With r²SCAN+rVV10, we obtain for Mg3BiSb in P21/m a distance to the next valence band of 0.29 eV.